amorphous SiO2 film surface with an areal OH density of 4.1/nm², HfCl4 adsorbed on a full inhibitor layer of (tert-butyl)(dimethylamino)dimethylsilane (bound by SiMe2(tBu)(NMe2) + H* → SiC6H15* + C2H7N; 2.1 per nm²), surface cell area 1.45 nm² by rev-vdW-DF2//r2SCAN+rVV10 (remark: not checked against measurements; one patch of a glass that a learned potential made; the slab has a lower form) -> non-dissociative adsorption energy (negative if bound) -0.52 eV
bare platinum(111), reaction C6H9* + H2 → hexyne + H* at a full inhibitor layer of 3-hexyne (bound by hexyne → C6H9* + ½ H2; 3.0 per nm²), surface cell area 1.67 nm² by RPBE//r2SCAN+rVV10 (remark: r2SCAN+rVV10 missed its lab check on layers' densities and losses) -> transition-state energy relative to the adsorbed state 0.92 eV, transition-state energy relative to the separated reactants 0.96 eV, largest barrier from a minimum on the path itself 0.73 eV, reaction energy from the separated reactants to the adsorbed products -0.56 eV, reaction energy between isolated reactants and isolated products -0.86 eV, desorption energy E_des of the gas-phase product -0.30 eV